Calculated properties

crystal & symmetry & method & heat of formation [eV per atom] \\
\hline
rhodium platinum boride (Rh$_3$PtB$_4$) & #21 & PET-OMat-S (machine-learned potential) & 0.0 \\